{"compound": "HgZn2SSe2", "space_group": "Cm", "system": "neutral Zn antisite on the Hg site, relative to the pure elements, supercell of 36 atoms", "method": "r2SCAN", "E_form [eV]": -1.22}
{"compound": "TiV2C2", "space_group": "R-3m", "method": "r2SCAN+D3(BJ)", "near-Fermi-level density of states (DOS, window half-width ≈ 0.2 eV) [states/eV per atom]": 0.322}
{"compound": "(11-20)-oriented InAsF6 surface", "space_group": "R-3", "system": "film 15.2 angstroms in thickness", "method": "r2SCAN", "electron affinity χ [eV]": 3.77}
{"compound": "(001)-oriented CaIrInGa2Al surface", "space_group": "Pmma", "system": "film 14.2 angstroms in thickness", "method": "optB88-vdW", "E_vac − EF [eV]": 3.35}